Computed values

According to r2SCAN+rVV10, a Ga substitutional on Pt (GaPt) in CsHPtF₆ (C2) (1 of 4 replaced) has a substitution energy E_sub of -4.30 eV.
According to r2SCAN+rVV10, Mn substituting for Sc in Sc2RuBi (P4/mmm) (1 in 16) (remark: doubtful: it includes the strain energy of another functional's geometry) has a substitution energy E_sub of 1.21 eV.
At the HSE06 level, a Li substitutional on Bi (LiBi) (next to 6 Te) in sulphotsumoite (Bi₃Te₂S) (1 of 18 replaced) (remark: doubtful: it includes the strain energy of another functional's geometry) shows a substitution energy E_sub of -0.69 eV.
According to HSE06, a Pt substitutional on Zn (PtZn) (6-fold site) in Hf₃Zn₃N (Fd3̄m) (1 of 12 replaced) has a substitution energy E_sub of -1.94 eV.
According to r2SCAN+SOC, a Cd substitutional on Al (CdAl) (next to 8 Al, 2 Nb, 1 Ta and 1 W) in TaNbWAl₉ (Fmm2) (1 of 27 replaced) has a substitution energy E_sub of 0.91 eV.
At the LDA level, a Pb substitutional on Si (PbSi) (next to 3 Ge and 1 Sn) in Sn₅Ge₄Si₃ (P3m1) (1 of 9 replaced) shows a substitution energy E_sub of -0.02 eV.
According to r²SCAN, a Pt substitutional on Cu (PtCu) in Ti₂CuSn (P4/mmm) (1 of 8 replaced) has a substitution energy E_sub of -1.54 eV.
At the LDA level, a Ru substitutional on Ta (RuTa) in M-YTaO₄ (1 of 4 replaced) (remark: doubtful: it includes the strain energy of another functional's geometry) shows a substitution energy E_sub of 8.18 eV.